gallium(III) antimonide in F-43m, primary Ga recoil, single 14.3 eV recoil event, 4 Sb nearest neighbours, 144-atom supercell at 0 K, initial velocity ~3° from [111] and 3° from the vector to one of those neighbours, aimed to miss the Sb atom 2.6 Å ahead by 0.1 Å by PBEsol on r2SCAN geometries (remark: not checked against measurements; the pseudopotentials are a few % off in the closest collision) -> potential energy over the perfect crystal's (at the trajectory's highest frame) 10.50 eV
boron nitride in F-43m, primary N recoil, single 32.6 eV recoil event, 4 B nearest neighbours, 184-atom supercell at 0 K, initial velocity ~3° from [111] and 68° from the vector to one of those neighbours, aimed to miss the B atom 4.7 Å ahead by 0.2 Å by RPBE on r2SCAN geometries (remark: not checked against measurements) -> potential energy over the perfect crystal's (at the trajectory's highest frame) 24.83 eV